r2SCAN+rVV10 predicts that an O atom (bonded to C and Al; accepting an H bond from O) of intact adsorbed AlMe2(OiPr) on α-quartz SiO2(0001) with 9.7 geminal silanols per nm² (coverage 0.70 per nm²) has an O-C bond distance of 1.43 Å, an O-Al bond distance of 1.78 Å, a H···A distance as acceptor A in O–H···A of 1.45 Å and a height h above the top non-H atom of the adsorbate-free slab of 1.6 Å.